According to r²SCAN+D3(BJ), NbPt₂SSe₅ (P3m1, #156) (at 1 GPa) has a dilatation ΔV/V of -2.808 %.

At the DFT (PBEsol) level, WFeNi₆ (P4/mmm, #123) (at 7.5 GPa) shows a dilatation ΔV/V of -2.860 %.

At the r2SCAN meta-GGA level, In₃Al₂P₃As₂ (R3m, #160) (at 2 GPa) shows a dilatation ΔV/V of -2.620 %.

At the r²SCAN+D3(BJ) level, NbS2 (P-6m2) (at 1 GPa) shows a dilatation ΔV/V of -2.456 %.

At the r2SCAN meta-GGA level, In₅GaTe₈ (I-4, #82) (at 1.5 GPa) shows a dilatation ΔV/V of -4.766 %.

At the r²SCAN+D3(BJ) level, Hf₂Pt₂S₃Se₅ (P3m1, #156) (at 8 GPa) shows a dilatation ΔV/V of -13.07 %.

According to r2SCAN meta-GGA, Sr3Rh7Cu2 (R-3m) (at 2.5 GPa) has a dilatation ΔV/V of -1.844 %.

At the r2SCAN meta-GGA level, Co₃PtCu (R3m, #160) (at 7.5 GPa) shows a dilatation ΔV/V of -3.348 %.

At the r2SCAN meta-GGA level, PbHgZnTe₃ (I4mm, #107) (at 3 GPa) shows a dilatation ΔV/V of -5.547 %.

According to r2SCAN meta-GGA, Ge₅Si₂ (R3m, #160) (at 3 GPa) has a dilatation ΔV/V of -3.428 %.

According to r2SCAN meta-GGA, InAl₂C (P6₃/mmc, #194) (at 6 GPa) has a dilatation ΔV/V of -4.841 %.

At the HSE06 hybrid DFT level, SnSe (I4/m, #87) (at 3 GPa) shows a dilatation ΔV/V of -14.35 %.

According to r2SCAN meta-GGA, Nb₅C₄N (R-3m, #166) (at 10 GPa) has a dilatation ΔV/V of -2.988 %.

According to DFT (PBEsol), Al4N2AsSb (P3m1) (at 10 GPa) has a dilatation ΔV/V of -8.799 %.

According to HSE06 hybrid DFT, Ag₂MgSiO₄ (I-4, #82) (at 8 GPa) has a dilatation ΔV/V of -6.285 %.

At the r²SCAN+rVV10 level, C₂GeSi (R3m, #160) (at 8 GPa) shows a dilatation ΔV/V of -6.950 %.

According to HSE06 hybrid DFT, Ca₂HfTiO₆ (I4/m, #87) (at 6 GPa) has a dilatation ΔV/V of -3.097 %.

According to r2SCAN meta-GGA, HfZr₆N₇ (R-3m, #166) (at 12 GPa) has a dilatation ΔV/V of -4.052 %.

According to HSE06 hybrid DFT, BaCrO₄ (I4₁/a, #88) (at 10 GPa) has a dilatation ΔV/V of -11.03 %.

At the DFT (PBEsol) level, Mn3Fe3Pt2Ni2 (P4mm) (at 6 GPa) shows a dilatation ΔV/V of -2.912 %.

At the r2SCAN meta-GGA level, Pt₃Pd₂Cu (P-3m1, #164) (at 9 GPa) shows a dilatation ΔV/V of -3.590 %.

According to r2SCAN meta-GGA, SrLa₂Pd₉ (R-3m, #166) (at 12 GPa) has a dilatation ΔV/V of -8.015 %.

According to HSE06 hybrid DFT, Ba₂GaO₃Br (P4/nmm, #129) (at 9 GPa) has a dilatation ΔV/V of -13.74 %.

At the DFT (PBEsol) level, NiCo5Ge3 (P63/mcm) (at 4 GPa) shows a dilatation ΔV/V of -1.721 %.